{"compound": "trigonal InAlPSb", "space_group": "P3m1, no. 156", "method": "r2SCAN", "volume [Å³/atom]": 27.3}